First-principles data

| crystal | system | theory | distance from the Se atom to its nearest neighbour, O (charge +6) [Å] | displacement of the Se atom from the lattice site (charge +6) [Å] | distance from the Se atom to its nearest neighbour, O (charge +2) [Å] | displacement of the Se atom from the lattice site (charge +2) [Å] | distance from the Se atom to its nearest neighbour, Ti (charge 0) [Å] | displacement of the Se atom from the lattice site (charge 0) [Å] |
|---|---|---|---|---|---|---|---|---|
| anatase (titania) | Se incorporated on the O sublattice (SeO) | HSE06 | 1.70 | 1.92 | 1.88 | 1.11 | 2.36 | 0.80 |